{"compound": "a-InGaZnO4 (low density, 4.75 g/cc)", "system": "In atom (bonded to 6 O at 2.10 to 2.31 Å), defect-free quenched configuration #6", "method": "HSE06 on r²SCAN geometries", "remark": "such values missed their lab check, which had only other elements; a learned potential made the glass", "C_Q(¹¹⁵In) [MHz]": -242}